Computed values

[DFT-PBEsol] SrMg2SnSi in I4mm, substitutional Ge on the Sn site (Ge_{Sn}), on 1 of 5 sublattice sites: substitutional energy = -0.07 eV